{"formula": "4H-silicon carbide", "sg": "#186", "case": "carbon interstitial next to vanadium incorporated on the silicon sublattice, 4H polytype, charge 0, spin 1/2, on the quasi-cubic site of Si, about Cs symmetry, nucleus: V with 5 C at 1.87 to 2.04 Å, part of the defect and with the most spin", "xc": "HSE", "remark": "transition-metal guests' couplings missed their lab check; the orbital term is left out, and may be large", "isotropic part of the ⁵¹V A tensor [MHz]": -63.4, "b(⁵¹V) (A∥ = a + 2b) [MHz]": -61.8}
{"formula": "hydroxylated α-Al2O3(0001) (15.3 bridging OH/nm²)", "case": "surface O atom (bonded to H and 2 Al, and to Al of the adsorbate; 0.1 Å above the adsorbate-free surface's top heavy atom; one of 2 alike) beside the adsorbed product of the step O-H* + AlBr3 → O-AlBr2* + HBr, coverage 0.73 per nm²", "xc": "PBEsol ΔSCF on r2SCAN+rVV10 geometries", "remark": "its lab check passed, but had no case like this; the product may have lower forms", "O 1s binding energy (referenced to the vacuum level of the adsorbate-free surface, calibrated to one measured line) [eV]": 536.53, "O 1s binding energy shift relative to the substrate peak [eV]": 2.19}
{"formula": "second transition state in the aqueous oxidation of the Si-Ge bond of Si(OH)2-Ge on an edge of a ten-atom cage cut from silicon and capped with H, as on a (100) face, with Si elsewhere (a cluster model of SiGe) by HO2⁻", "case": "3 further explicit waters, etchant at 1 mol/L, multistep oxidation; at this point: Ge-O forms, Si-Ge breaks, O-O breaks and H transfer", "xc": "ωB97M-V/SMD//B3LYP-D4", "Wiberg bond order between the central Si and the leaving Ge": 0.39, "partial charge on the central Si from IAO population analysis [e]": 1.41, "IAO charge on the leaving Ge [e]": -0.30}
{"formula": "bromellite (beryllium oxide)", "case": "copper interstitial (Cu_i), in the lowest form on its migration path", "xc": "GGA-PBEsol", "remark": "a rival form or path lies close; not checked against measurements", "relaxation volume in charge state 0 [Å^3]": 18.3}
{"formula": "one argon atom introduced into the amorphous TiSi structure", "case": "mean over cells, at the most stable site", "xc": "r²SCAN", "remark": "a most stable site has a host atom moved to another place, and a lower one may have been missed; a learned potential made the glass", "minimum Ar–host separation [Å]": 2.57, "first-shell coordination number of Ar": 4.3}
{"formula": "amorphous In-Ga-Zn oxide (In:Ga:Zn = 2:3:1)", "case": "O atom (bonded to 1 In, 2 Ga and 1 Zn at 1.89 to 2.18 Å), defect-free, quenched sample 7", "xc": "HSE06 on r2SCAN geometries", "remark": "such values missed their lab check; a learned potential made the glass; the sign means little, as η is near 1", "¹⁷O QCC (C_Q) [MHz]": 2.19}
{"formula": "the reaction Ti(CH3CH(CH3)O)4* + H* → Ti(CH3CH(CH3)O)3* + CH3CH(CH3)OH* on Si/Ti-terminated C54-TiSi2(131) (axes a < b < c)", "xc": "harmonic transition-state theory on r2SCAN+rVV10//rev-vdW-DF2", "remark": "the same calculation in rev-vdW-DF2 missed its lab check on barriers; the saddle is only one stage's, and another may be higher; DFT didn't follow the whole path", "log10 of the site-normalized forward rate constant in s⁻¹ at unit coverages, 200 °C": -2.5, "log10 of the site-normalized forward rate constant in s⁻¹ at unit coverages, 300 °C": 0.3, "log10 of the site-normalized forward rate constant in s⁻¹ at unit coverages, 400 °C": 2.2, "log10(k_rev/s⁻¹) at 300 °C, per site at unit coverages": -6.8}
{"formula": "amorphous gallium-zinc oxide (1:2 Ga:Zn)", "case": "Zn atom (bonded to 3 O; 3.89 Å from the defect) at an O vacancy (charge 0; the missing O was bonded to 1 Ga and 3 Zn; nearest metals Zn at 1.6 Å, Zn at 1.7 Å, Ga at 1.8 Å, Zn at 2.3 Å and Zn at 3.5 Å)", "xc": "r²SCAN", "remark": "such values missed their lab check; a learned potential made the glass", "⁶⁷Zn C_Q [MHz]": 46.4, "asymmetry parameter η of the electric field gradient tensor": 0.45}